Calculated properties

a P vacancy near the interface of Al2O3 on In-terminated InP(001), 2.0 Å into the InP from interface 1, the upper cation-terminated (001) face of InP against Al2O3, at a site bonded to 4 In by r²SCAN (remark: one site in one model; one charge is only metastable; includes a wider rearrangement of the stack; the same calculation in HSE06 missed its lab check) -> energy of the +3/+1 transition level relative to the valence-band edge of InP -0.33 eV, energy of the +2/+1 transition level relative to the valence-band edge of InP -0.90 eV
interstitial H near the HfO2/In-terminated InP(001) interface, 1.3 Å into the InP from interface 2, the lower cation-terminated (001) face of InP against HfO2, bonded to 1 O at charge +1, bonded to 1 Hf + 1 In at charge -1 by TASK (remark: one site in one model; one charge is only metastable; its depth differs with its charge; the same calculation in HSE06 missed its lab check) -> energy of the +1/0 transition level relative to the valence-band edge of InP 3.26 eV, energy of the +1/-1 transition level relative to the valence-band edge of InP 1.93 eV